formula; symmetry; theory; result
gamma-Y2Si2O7; -; derived from the RPA on formation and cohesion (on PBEsol's orbitals); ΔEf per O atom (RPA) -5.48 eV
BaSrBe4As4; No. 65; DFT-r2SCAN; net magnetization 0.00 Bohr magnetons per atom
KIrGe3; I4mm; DFT-r2SCAN; formation energy per atom -0.17 eV per atom
BaInSn; P3m1; DFT-r2SCAN; formation energy per atom -0.67 eV per atom
orthorhombic CsSnBr3; Pnma; HSEsol; formation energy per atom -1.30 eV per atom
Na3GdO2(O2); No. 194; DFT-r2SCAN; calculated electronic band gap 2.87 eV
CsMgSb; No. 194; r²SCAN+rVV10; "mass per unit volume 3.83 g/cm³; energy above the lowest-energy combination of other phases 135 meV atom⁻¹; E_coh 2.42 eV per atom"
Rb3LaBr6; No. 146; r²SCAN0; formation energy per atom -2.21 eV per atom
KCr5S8; No. 12; DFT-r2SCAN; net magnetisation per magnetic atom with non-collinear spins allowed 0.00 Bohr magnetons
CePdIn; No. 189; DFT-PBE; "maximum local moment m_max 0.60 Bohr magnetons; saturation magnetic polarisation Js 0.03 T; Fermi-level spin polarization magnitude 27 %; energy of the lowest non-ferromagnetic order relative to the ferromagnetic state -4 meV per magnetic atom"
KSbS2; No. 43; HSE06+D3; net magnetization 0.00 Bohr magnetons per atom
CsAu(SeO4)2; No. 12; DFT-r2SCAN; net magnetization 0.00 Bohr magnetons per atom